Simulation summary

ZrAgZn (P6̄m2)
functional: DFT-r2SCAN
CIELAB lightness L*: 85
a* (CIELAB colour): 0.00
b*: 2
C* value in CIELAB color space: 2

Ba₂NiPt₃Sb₄ (P4̄m2)
functional: DFT-r2SCAN
CIELAB lightness L*: 72
a* (CIELAB colour): 4
b*: 6
C* value in CIELAB color space: 7

KCuZrTeS₂ (Cmcm)
functional: r²SCAN+rVV10
CIELAB lightness L*: 64
a* (CIELAB colour): 5
b*: -6
C* value in CIELAB color space: 8

ScMgZn₂ (P6₃/mmc)
functional: DFT-r2SCAN
CIELAB lightness L*: 77
a* (CIELAB colour): -3
b*: 6
C* value in CIELAB color space: 7

MgNi2IrC (P4/mmm)
functional: DFT-r2SCAN
CIELAB lightness L*: 75
a* (CIELAB colour): 0.00
b*: 6
C* value in CIELAB color space: 6

Ca2Au4SnGe3 (P-4m2)
functional: DFT-r2SCAN
CIELAB lightness L*: 72
a* (CIELAB colour): 3
b*: -5
C* value in CIELAB color space: 6

CuZnGa4 (I4/mcm)
functional: DFT-r2SCAN
CIELAB lightness L*: 91
a* (CIELAB colour): 0.00
b*: -2
C* value in CIELAB color space: 2

La2AuZn (Pmma)
functional: DFT-r2SCAN
CIELAB lightness L*: 84
a* (CIELAB colour): -8
b*: 5
C* value in CIELAB color space: 9

Zr3C2P (P63/mmc)
functional: DFT-r2SCAN
CIELAB lightness L*: 77
a* (CIELAB colour): -1
b*: 10
C* value in CIELAB color space: 10

TiV₃C (Pnma)
functional: DFT-r2SCAN
CIELAB lightness L*: 78
a* (CIELAB colour): 2
b*: 1
C* value in CIELAB color space: 3

Ca₂Ag₇ (Cmcm)
functional: DFT-r2SCAN
CIELAB lightness L*: 92
a* (CIELAB colour): -2
b*: 9
C* value in CIELAB color space: 9

Ba3Zn2In2Ge4 (P-3m1)
functional: DFT-r2SCAN
CIELAB lightness L*: 73
a* (CIELAB colour): 1
b*: -1
C* value in CIELAB color space: 2

LaIrPd₂Al₄ (R3̄m)
functional: DFT-r2SCAN
CIELAB lightness L*: 76
a* (CIELAB colour): -5
b*: 6
C* value in CIELAB color space: 8

Ag₄Al (I4/m)
functional: DFT-r2SCAN
CIELAB lightness L*: 89
a* (CIELAB colour): 8
b*: 13
C* value in CIELAB color space: 15

Ba₂Ir₅B₄ (Fmmm)
functional: DFT-r2SCAN
CIELAB lightness L*: 74
a* (CIELAB colour): 3
b*: 7
C* value in CIELAB color space: 8

Y₂Ni₂Ag (P4/mbm)
functional: DFT-r2SCAN
CIELAB lightness L*: 82
a* (CIELAB colour): -1
b*: 4
C* value in CIELAB color space: 4

Sc₃Ni₂IrSn₃ (P6̄2m)
functional: DFT-r2SCAN
CIELAB lightness L*: 78
a* (CIELAB colour): -5
b*: 8
C* value in CIELAB color space: 10

EuAg₂Si₂ (I4/mmm)
functional: DFT-r2SCAN
CIELAB lightness L*: 72
a* (CIELAB colour): -1
b*: 4
C* value in CIELAB color space: 4

Ag₃Au₅ (Pmm2)
functional: DFT-r2SCAN
CIELAB lightness L*: 91
a* (CIELAB colour): 1
b*: 36
C* value in CIELAB color space: 36

CaPdGa₂ (Cmcm)
functional: DFT-r2SCAN
CIELAB lightness L*: 77
a* (CIELAB colour): 5
b*: -2
C* value in CIELAB color space: 6

BaZr₃N₄ (P6₃/mmc)
functional: DFT-r2SCAN
CIELAB lightness L*: 53
a* (CIELAB colour): 48
b*: 11
C* value in CIELAB color space: 49

Sc4As3Te (P63/mmc)
functional: DFT-r2SCAN
CIELAB lightness L*: 68
a* (CIELAB colour): -2
b*: -4
C* value in CIELAB color space: 5

Ba₂RhPt₃Sb₄ (P4̄m2)
functional: DFT-r2SCAN
CIELAB lightness L*: 72
a* (CIELAB colour): -2
b*: 8
C* value in CIELAB color space: 8

Zr₄Ni₃Pt (Pmm2)
functional: DFT-r2SCAN
CIELAB lightness L*: 78
a* (CIELAB colour): 0.00
b*: 2
C* value in CIELAB color space: 2